First-principles data

* RaHfF6 (R-3m, no. 166): r2SCAN+rVV10 net magnetic moment μ 0.00 μ_B/atom
* Y2RhTl8 (P4/mmm, no. 123): DFT (r2SCAN) heat of formation -0.24 eV/atom